Within WC, Cu2AgNi(100) surface (space group No. 139) (7.5-Å-thick slab) (remark: doubtful) is found to have an electronic density of states near the Fermi level (within about 0.2 eV) of 0.637 states/eV per atom.

Ga2Mo3TiC2(11-20) surface (space group No. 156) (4.5-Å-thick slab) was studied in HSE06, where its electronic density of states near the Fermi level (within about 0.2 eV) equals 0.350 states/eV per atom.

SrBa3(100) surface (space group No. 12) (12.2-Å-thick slab) was studied in PBEsol, where its electronic density of states near the Fermi level (within about 0.2 eV) equals 1.646 states/eV per atom.

Ga4YSr (space group No. 119) was studied in OFR2, where its electronic density of states near the Fermi level (within about 0.2 eV) equals 0.559 states/eV per atom.